Computed values

| Crystal | Case | Method | Remark | Co 2p3/2 core-level shift with respect to the substrate line [eV] |
|---|---|---|---|---|
| bare (0001)-oriented cobalt surface | surface Co atom (bonded to 9 Co, and to Mo of the adsorbate; 0.2 Å below the adsorbate-free surface's top heavy atom) beside the adsorbed product of the step MoF6 → MoF5* + F*, adsorption density 1.19 nm⁻² | PBEsol ΔSCF on r²SCAN+rVV10 geometries | its lab check passed, but had no case like this; the product may have lower forms; about the mean of a spin-split line | -0.12 |